Simulation summary

In1 Sb1 in Pmmn, orthorhombic; DFT-PBE; maximum first-shell bond length around antimony 3.113 Å
Al2 In4 P5 Sb1 in Pm, monoclinic, uniaxial strain ∥ [001]: -4.5%; DFT-PBEsol; maximum first-shell bond length around antimony 2.726 Å; strain averaged over the two transverse directions 1.117 %
ordered InP$_{0.5}$As$_{0.25}$Sb$_{0.25}$ in Pmm2, orthorhombic, uniaxial strain ∥ [010]: +0.75%; DFT-PBE; maximum first-shell bond length around antimony 2.815 Å; strain averaged over the two transverse directions -0.227 %
ordered Ga$_{0.5}$Al$_{0.5}$Sb in Cm, monoclinic, under biaxial strain of +0.8% in the (001) plane; DFT (LDA); maximum first-shell bond length around antimony 2.672 Å; out-of-plane strain ε$_⊥$ for the (001) orientation -0.645 %
Al4PSb3 in Pmm2, +1% biaxial strain in the (001) plane; DFT-PBEsol; maximum first-shell bond length around antimony 2.707 Å; out-of-plane strain ε$_⊥$ for the (001) orientation -1.043 %
ordered GaSb$_{0.75}$As$_{0.25}$ in Cm, monoclinic, under biaxial strain of -1% in the (001) plane; DFT-PBE; maximum first-shell bond length around antimony 2.695 Å; out-of-plane strain ε$_⊥$ for the (001) orientation 0.698 %
orthorhombic ZnSb, pressure: 4 GPa; DFT-PBEsol; maximum first-shell bond length around antimony 2.804 Å; (V − V$_0$)/V$_0$ -5.897 %
Ta2Nb2As4SbP3 in Cm, -1.5% biaxial strain in the (010) plane; DFT-PBEsol; maximum first-shell bond length around antimony 2.798 Å; out-of-plane strain ε$_⊥$ for the (010) orientation 0.980 %